Computed values

the gas-phase reaction AlH(N(CH3)2)2 → AlH2(N(CH3)2) + CH3NCH2 by r²SCAN+rVV10//PBE0-D3(BJ) (remark: the same calculation in ωB97M-V missed its lab check on main-group barriers; the saddle lies below the separated products) => activation enthalpy at 298 K (one step) 161.4 kJ/mol